First-principles data

## WS2, freestanding sheet
DFT-LDA results
calculated Eg^dir: 1.912 eV

## InGaAl2O6 in Pm, (2,2) superlattice
SevenNet-0 (machine-learned potential) results
volume per atom: 11 Å^3/atom